Calculations on the reaction Rh(CH2CHCH2)(CO)2(g) + 3 O3(g) → Rh(s) + 5/6 CH3CHCH2(g) + 5/2 CO2(g) + 3 O2(g) with RPBE//rev-vdW-DF2 (remark: this method missed its lab check, putting depositions too far uphill) yield a reaction energy (electronic) of -11.66 eV, a free energy of reaction, ΔG$_r$, at 200 °C and a partial pressure of 1 bar for each gas of -12.97 eV, a free energy of reaction, ΔG$_r$, at 300 °C and a partial pressure of 1 bar for each gas of -13.26 eV and a free energy of reaction, ΔG$_r$, at 400 °C and a partial pressure of 1 bar for each gas of -13.54 eV.
With PBE0-D3(BJ)/SMD//B3LYP-D4, we obtain for the aqueous reaction H2O + H8Si4 (SMILES [SiH2]1[SiH2][SiH2][SiH2]1) → SiH2(OH)(SiH2SiH2SiH3) (undissociated molecules at 1 mol/L in pure water, no explicit solvent) (remark: checked against only a few measurements) a free energy of reaction ΔG$_r$ (T = 25 °C) of -78.5 kJ mol⁻¹.